Computed values

crystal; case; method; remark; outward kinetic energy of the emitted tungsten atom far from the surface, estimated for a recoil of 14.09 eV [eV]; outward kinetic energy of the emitted tungsten atom far from the surface, estimated for a recoil of 14.96 eV [eV]; outward kinetic energy of the emitted tungsten atom far from the surface, estimated for a recoil of 16.22 eV [eV]
initially clean W(110) surface with O at a coverage of 7.1 × 10¹⁴ cm⁻²; recoil ejection of W from the surface, kick along the outward normal to the W atom, which has 10 W-W and 2 W-O bonds to the surface and lies 1.15 Å below the highest atom, 0.85 nm² cell at 0 K; r2SCAN molecular dynamics; "not checked against measurements; the free atom's calculated spin isn't the real one's"; 0.50; 1.30; 2.15